Calculated properties

Compound; Symmetry; System; Theory; Calculated band gap [eV]
ReSnS2Te2; Imm2; (100) plane strained biaxially by +1%; GGA-PBEsol; 0.00